Calculated properties

Compound, System, Theory, Remark, Result
H3O⁺-promoted acid hydrolysis of the Si-Cl bond of the halogen-etched Si model cluster SiH2(SiH3)-Cl in water, "3 further explicit waters, etchant at 1 mol/L, associative path", ωB97M-V/SMD//B3LYP-D4, "this method missed its lab check; the change with temperature is unreliable; probably too high, as the hydronium must stay beside the bond", "overall free-energy barrier ΔG‡ (80 °C, largest climb from the reactants or any earlier minimum) 77.6 kJ mol⁻¹; log10 of the per-bond transition state theory rate in s⁻¹ at 80 °C in 1 M etchant 1.4; overall free-energy barrier ΔG‡ (160 °C, largest climb from the reactants or any earlier minimum) 93.7 kJ mol⁻¹; log10 of the per-bond transition state theory rate in s⁻¹ at 160 °C in 1 M etchant 1.7"
lanthanum-doped wurtzite GaN (33.3% of cation sites), "stress-free, one quasi-random Ga32La16N48 cell", r2SCAN+rVV10, -, effective coordination number of gallium 3.9; mean bond length around Ga 1.981 angstrom; effective coordination number of lanthanum 4.0; mean bond length around La 2.376 angstrom; effective coordination number of nitrogen 3.2; mean bond length around N 2.019 angstrom